Crystal	Symmetry	Method	Density [g/cm³]	Mean distance to the nearest neighbour [Å]	Lattice constant a [Å]	Lattice constant c [Å]	Mean distance from the I site to its 6 nearest neighbours [Å]
SrHSI	P63mc	HSE06	3.336	2.238	4.882	11.94	3.378